Calculated properties

We ran DFT (r2SCAN) on an interstitial tungsten atom in ZB gallium arsenide (neutral) and found that its interatomic separation r(W-Ga) for the 4 Ga atoms closest to W is 2.56 Å, its k_stretch(W–Ga) for the 4 nearest Ga atoms is 5.5 eV/Å², its interatomic separation r(W-As) for the 6 As atoms closest to W is 2.87 Å and its k_stretch(W–As) for the 6 nearest As atoms is 2.6 eV/Å². When the complex formed by an interstitial hydrogen atom and antisite silicon on the carbon sublattice in 4H-silicon carbide (4H polytype, charge 0, spin 1/2, on the hexagonal site of C, about Cs symmetry, nucleus: Si with 4 C at 1.87 to 1.89 Å, 6.48 Å from the atom with the most spin) is calculated with hybrid DFT (HSE06) (remark: this charge is never the stable one; the isotropic part lacks core polarization), the ²⁹Si a_iso is -19.2 MHz and the anisotropic ²⁹Si hyperfine constant b (A∥ = a + 2b) is -1.50 MHz. We ran a collision-limit estimate on ωB97M(2)//PBE0-D3(BJ) on the gas-phase reaction Cu(hfac)(py) → Cu(hfac) + pyridine (hfac: hexafluoroacetylacetonato, py: pyridine) (remark: not checked against measurements) and found that its maximum possible log10 k∞ at 200 °C, k∞ in s⁻¹ is 0.0, its maximum possible log10 k∞ at 300 °C, k∞ in s⁻¹ is 3.3 and its maximum possible log10 k∞ at 400 °C, k∞ in s⁻¹ is 5.6. We ran rev-vdW-DF2 on a Cp overlayer on the (211) face of rhodium (1.78 nm² cell) (remark: not checked against measurements) and found that its E_f per adsorbate at 0.6 nm⁻² (average, referenced to CH4(g) and H2(g)) is 3.50 eV, its E_f per adsorbate at 1.1 nm⁻² (average, referenced to CH4(g) and H2(g)) is 3.52 eV, its E_f per adsorbate at 1.7 nm⁻² (average, referenced to CH4(g) and H2(g)) is 3.60 eV, its E_f per adsorbate at 2.2 nm⁻² (average, referenced to CH4(g) and H2(g)) is 3.64 eV, its E_f per adsorbate at 2.8 nm⁻² (average, referenced to CH4(g) and H2(g)) is 3.92 eV and its E_f per adsorbate at 3.4 nm⁻² (average, referenced to CH4(g) and H2(g)) is 4.07 eV. We ran HSE06 on r²SCAN geometries on an O atom (neighbours Zn at 1.89 Å (which has 4 O), In at 2.06 Å (5 O), In at 2.11 Å (5 O); H at 2.29 Å; 2.29 Å from the defect) at interstitial H (charge 0; as H on metal; nearest metals In at 2.3 Å, In at 2.5 Å, In at 2.6 Å, Ga at 2.7 Å and In at 2.8 Å) in low-density a-InGaZnO4 (ρ = 4.75 g/cm³) (remark: a learned potential made the glass; the structure isn't a minimum in HSE06; this form is never the stable one in HSE06) and found that its one-third of the trace of the ¹⁷O hyperfine tensor is -49.8 MHz, its smallest-magnitude principal value of the ¹⁷O hyperfine tensor is -34.6 MHz, its intermediate-magnitude principal value of the ¹⁷O hyperfine tensor is -35.6 MHz and its principal ¹⁷O HFCC (largest in magnitude) is -79.2 MHz. When a Ga atom (bonded to 4 O; 2.80 Å from the defect) at interstitial H (charge -1; as a hydroxyl; nearest metals Zn at 2.5 Å, Ga at 2.5 Å, In at 2.7 Å, Ga at 2.8 Å and Ga at 2.8 Å) in amorphous multicomponent oxide with In, Ga and Zn cations in a mole ratio of 2:2:1 is calculated with HSE06 on r²SCAN geometries (remark: such values missed their lab check; a learned potential made the glass; metals trap two of the electrons, and in HSE06 such forms are almost never as stable as charge +1), the ⁷¹Ga quadrupole coupling constant (C_Q) is -19.4 MHz. When an inhibitor layer of HCOOH (bound by HCOOH → CHO2* + ½ H2) on clean W(110) (1.48 nm² cell) is calculated with r²SCAN+rVV10 (remark: this method missed its lab check on layers' densities and losses), the differential reaction energy per molecule between coverages of 0 and 0.7 nm⁻² is -2.18 eV, the differential reaction energy per molecule between coverages of 0.7 and 1.3 nm⁻² is -2.26 eV, the differential reaction energy per molecule between coverages of 1.3 and 2 nm⁻² is -2.31 eV, the differential reaction energy per molecule between coverages of 2 and 2.7 nm⁻² is -2.29 eV, the differential reaction energy per molecule between coverages of 2.7 and 4 nm⁻² is -2.35 eV and the differential reaction energy per molecule between coverages of 4 and 4.7 nm⁻² is -2.42 eV. When Cl loss from Mg(SiH3)Cl⁺ to give Mg(SiH3)⁺ in the gas phase is calculated with ωB97M-V//ωB97X-D3(BJ) (remark: not checked against measurements), the 0 K dissociation energy is 2.20 eV. When an O atom (bonded to 3 In and 1 Ga at 1.95 to 2.34 Å) in amorphous multicomponent oxide with In, Ga and Zn cations in a mole ratio of 2:1:2 (defect-free, quenched sample 2) is calculated with LAK on r²SCAN geometries (remark: such values missed their lab check; a learned potential made the glass), the ¹⁷O quadrupolar coupling constant C_Q is -1.06 MHz. We ran DFT (r2SCAN) on an O atom (bonded to 4 Zn; 3.58 Å from the defect) at interstitial H (charge -1; as a hydroxyl; nearest metals Zn at 2.5 Å, In at 2.5 Å, Zn at 2.6 Å, Zn at 2.6 Å and In at 2.7 Å) in amorphous multicomponent oxide with In, Ga and Zn cations in a mole ratio of 1:1:4 (remark: not checked against measurements; a learned potential made the glass; it may ionize in a larger cell; metals trap two of the electrons, and in HSE06 such forms are almost never as stable as charge +1; includes a lasting rearrangement of the glass; without the cell's charged background, about 0.2 eV higher per unit of positive charge; with the core hole its sign may differ) and found that its O 1s XPS binding energy shift (initial-state approximation) referenced to the mean of all O sites in the defect-free film is -0.23 eV and its change in the atom's initial-state O 1s binding energy on introducing the defect is 0.01 eV. When IrIn2 (space group Fddd) (r2SCAN structure, axes a < b < c) is calculated with PBEsol + Boltzmann transport with a constant mean free path (remark: not checked against measurements), the transverse ordinary magnetoresistance Δρ/ρ_0 (three-axis mean, B × mean free path = 100 T·nm) is 3.6 %, the transverse ordinary magnetoresistance Δρ/ρ_0 (three-axis mean, B × mean free path = 1000 T·nm) is 79 %, the orbital magnetoresistance with field parallel to current (average of three axes, B times mean free path = 100 T nm) is 1.9 % and the orbital magnetoresistance with field parallel to current (average of three axes, B times mean free path = 1000 T nm) is 32 %. When a pair of neutral Zn and Pd atoms in vacuum (lowest electronic state found, head-on collision, by centre-of-mass energy) is calculated with scalar-relativistic PBE0 (remark: not checked against measurements), the distance of closest approach at 1 eV is 1.861 Å, the distance of closest approach at 3 eV is 1.748 Å, the distance of closest approach at 10 eV is 1.560 Å, the distance of closest approach at 30 eV is 1.345 Å, the distance of closest approach at 100 eV is 1.085 Å and the distance of closest approach at 300 eV is 0.844 Å. When CH3CC* → CH2CC* + H* on Al/Co-terminated CoAl(110) is calculated with RPBE//rev-vdW-DF2, the forward barrier E_a,fwd, referenced to the adsorbed reactant is 1.15 eV. When SiH3(NMe2) adsorbed on θ-TaN(0001), with a full layer of NH in the places of the next N (coverage 1.12 per nm², intact) is calculated with r²SCAN+rVV10 (remark: an idealized termination), the N-H(surf)···N hydrogen bond length (shortest, H···N) is 2.20 Å and the largest Δr(Si–H) upon adsorption is 0.012 Å. When the O-atom transfer MoO2I2(g) + CO(g) → MoOI2(g) + CO2(g) is calculated with ωB97X-D3(BJ), the reaction entropy change ΔS at 298 K and a pressure of 1 bar is 14.1 J/(mol K) and the ΔZPE_rxn is 6.8 kJ/mol. We ran B2GP-PLYP-D3(BJ)//ωB97X-D3(BJ) on gaseous BCl2(SMe) (name: dichloro(methanethiolato)borane) (remark: not checked against measurements) and found that its IE_v is 9.87 eV, its adiabatic IP is 9.52 eV, its adiabatic electron affinity is 0.10 eV and its negative-ion vertical detachment energy is 1.57 eV. When Ta-substituted TiO2 (rutile phase, 4 Ta replacing Ti, 1 Ti vacancy, 16 f.u. cell) (lowest arrangement found, stress-free, space group C2, the ideal rutile cell's axes a ≤ b) is calculated with DFT (PBEsol) (remark: not checked against measurements; the rutile cell can't hold a distortion that may lower it; functionals disagree on whether it's polar; undoped rutile TiO2 comes out much too soft; includes local shifts around the defects), the avg. Ti polar shift ∥ a is 0.024 Å, the avg. Ti polar shift ∥ b is 0.024 Å and the mean Ti polar displacement along the c axis is 0.000 Å. When one CH4 molecule interacting with a free-standing graphene sheet with a ring hexavacancy whose 6 edge atoms are each bonded to one H atom (at the transition state for passing through) is calculated with r²SCAN+rVV10 (remark: within the noise), the imaginary wavenumber along the reaction path (frozen sheet) is 77 cm-1. When wurtzite AlN with La on 33.3% of the cation sites ((0001) film at +1% biaxial strain, one quasi-random Al32La16N48 cell) is calculated with DFT (r2SCAN) (remark: not checked against measurements), the ε_⊥(0) relative to c at fixed strain is 16.19 and the static k value along c at fixed strain is 18.50. We ran rev-vdW-DF2 on the sublimation of solid Os3(CO)12 to gaseous Os3(CO)12 (molecular crystal, space group P21/c, 4 formula units per primitive cell) (remark: this method missed its lab check on differences between like compounds; probably too high, as the crystal has no thermal expansion or disorder) and found that its Δ_subS at 298 K and 1 bar is 263 J/(mol K). We ran HISS on hydrogen interstitial (H_i) in amorphous Ga-Zn oxide with Ga:Zn = 1:2 (remark: a learned potential made the glass; not checked against measurements) and found that its σ(E_m,min) over sites, proton hop to another O, q = +1 is 0.24 eV. When a near-interface C dangling bond backed by three Si, Al2O3 on 4H-SiC(0001) (0.9 Å into the 4H-SiC from interface 2, the C face, (000-1), of 4H-SiC against Al2O3, total charge 0, reaction: C• + H2 → C-H + H) is calculated with RPBE + transition-state theory with a kT/h prefactor (remark: one path at one site in one model; the released atom ends up bonded, not free; the products have a lower arrangement; no saddle lies above both ends; the same calculation in HSE06 missed its lab check), the log10(k_rev/s⁻¹) with zero-point energy correction at 125 °C is 9.9 and the log10(k_rev/s⁻¹) with zero-point energy correction at 400 °C is 11.4. We ran transition-state theory on HSE06-D3(BJ)//r²SCAN+rVV10 on the reaction MoF5* + H2 → MoHF4* + HF on AlN(0001) with 0.75 ML NH2 and 0.25 ML NH3 on the surface Al atoms, after the reaction N-H* + MoF6 → N-MoF5* + HF (1.00 nm² cell, gas at 10 Pa) (remark: not checked against measurements; a lower path may exist; the polar slab has an unscreened field; the precursor's own reaction is doubtful; the reference surface relaxed to a lower form) and found that its Arrhenius activation energy referenced to the adsorbed state at 250 °C is 1.36 eV, its decadic logarithm of the rate coefficient in s⁻¹ for reaction out of the adsorbed state at 250 °C is -3.5 and its lg of the reactive collision probability at the surface at 250 °C is -16.5. When an S atom (bonded to H and C, and to 2 Mo of the surface) of intact adsorbed BuSH on clean Mo(110) (coverage 0.89 per nm²) is calculated with r²SCAN on r²SCAN+rVV10 geometries (remark: at best metastable, as a reacted form is lower), the initial-state Bader charge of S (no core hole) is -0.21 e, the Bader atomic charge q(S) in the core-hole final state, hole charge counted is -0.39 e and the increase in the adsorbate's Bader electron population with the core hole (an overestimate of the charge transfer) is 0.76.